Computed values

compound, system, method, remark, result
clean TiN(100), "MoCl5 adsorbed on a full inhibitor layer of 2,2,6,6-tetramethyl-3,5-heptanedione (enol) (bound by Hthd → C11H19O2* + ½ H2; 1.7 per nm²), lateral cell area 1.78 nm², under 10 Pa of gas", transition-state theory on r2SCAN+rVV10, not checked against measurements; with estimated vibrations, "base-10 logarithm of the equilibrium fractional coverage of the intact adsorbate at 400 °C, without reactions 0.0"
amorphous HfO2 with 6.7 OH per nm², "reaction MoCl5 → MoCl4* + Cl* at a full inhibitor layer of trimethoxy(propyl)silane (bound by Si(nPr)(OMe)3 + H* → SiC5H13O2* + CH4O; 2.5 per nm²), 1.19 nm² cell", rev-vdW-DF2//r2SCAN+rVV10, "not checked against measurements; a product has no bond to the surface, and might desorb; a surface atom is drawn up, over an unknown barrier; one patch of a glass that a learned potential made", E(adsorbed products) − E(separated reactants) -1.96 eV
a-SiO2 (4.1 OH/nm²), "reaction O-H* + Ni(dmap)2 → O-Ni(dmap)* + Hdmap (Ni(dmap)2 = bis(1-dimethylamino-2-propoxo)nickel) at a full inhibitor layer of (dimethylamino)trimethylsilane (bound by SiMe3(NMe2) + H* → SiC3H9* + C2H7N; 2.8 per nm²), lateral cell area: 1.45 nm²", r2SCAN+rVV10, "not checked against measurements; from a constrained structure, not a true saddle; its electronic state is in doubt; one patch of a glass that a learned potential made; the slab has a lower form", "transition-state energy relative to the separated reactants 2.24 eV; ΔETS, inhibited minus uninhibited surface, each at its best site 3.75 eV"
(110)-oriented W with a (2×1) superstructure of O in threefold hollows (one O per two surface W atoms), "reaction MoCl5 → MoCl4* + Cl* at a full inhibitor layer of butanethiol (bound by BuSH → C4H9S* + ½ H2; 5.3 per nm²), less one molecule per cell,, lateral cell area 1.70 nm², under 10 Pa of gas", transition-state theory on r2SCAN+rVV10, "not checked against measurements; an unconfirmed saddle; each molecule is taken to wait as the bound ion; the adsorbed precursor is ionized, so this holds only at about one per cell; the reference layer relaxed to a lower form; with estimated vibrations", "log10 of the forward prefactor in s⁻¹ at 400 °C, with the adsorbed state as the initial state 12.4; log10(k/s⁻¹) from the adsorbed state at 400 °C 6.5"